adsorbate-free cubic-phase TaN(100) with structural distortion, surface Ta atom (bonded to 5 N, and to F of the adsorbate; 0.5 Å below the adsorbate-free surface's top heavy atom; one of 3 alike) beside reacted ClF3 (split into Cl (on Ta) and 3 × F (on Ta)), surface coverage 0.65 nm⁻² by PBEsol ΔSCF on r2SCAN+rVV10 geometries (remark: its lab check passed, but had no case like this; the thin slab distorts; the surface is metastable, as it has a lower form; the slab is probably too thin, so it may be 0.4 eV off; other products may be lower) -> tantalum 4f7/2 core-electron binding energy shift (ΔCEBE) from the same level in the substrate 0.24 eV